Q: What does DFT (r2SCAN) give for Cd6SeS3Te2 in C2, #5?
A: The cell volume per atom is 29.0 A^3/atom.

Q: What does PET-OMat-S (machine-learned potential) give for InAl3PSb3 in Pmm2?
A: The cell volume per atom is 28.9 A^3/atom.

Task: estimate the rVV10 result for BiSbS2Te in P2/m, #10.
Answer: cell volume per atom 28.9 A^3/atom

Q: What does hybrid DFT (HSE06) give for BaSr2MgO in P4/mmm, #123?
A: The cell volume per atom is 31.7 A^3/atom.